Computed values

[PBEsol] Cd3SbBr2Cl (Pm, No. 6): average volume per atom = 37.0 Å³ per atom